DFT results

We ran DFT (r2SCAN) on SrLaZnSbO6 (#7) and found that its formation enthalpy is -2.56 eV/atom.
When Nb3Ni2Si(110) (#63) (ISPIN = 1) is calculated with DFT (r2SCAN), the surface energy σ is 2.48 J m-2.